Computed values

one-OH-one-H-per-dimer Si(100)-(2×1) with all OH on the same side of the row, lateral cell area of 1.18 nm² by HSE06//r²SCAN+rVV10 => highest occupied level of the slab (relative to vacuum) -5.19 eV, lowest unoccupied level of the slab (relative to vacuum) -3.41 eV